DFT results

With HSE06 ΔSCF on r²SCAN geometries, we obtain for a tungsten–sulfur divacancy (Va(W)–Va(S)) in 2H-tungsten(IV) sulfide (2H polytype, at the measured lattice, charge 0, atom: S with 3 W at 2.35 to 2.43 Å, 3.1 Å from the defect) (remark: such values missed their lab check, which had only other elements) a S 2p core-electron binding energy shift (ΔCEBE) relative to the pristine lattice of 0.26 eV.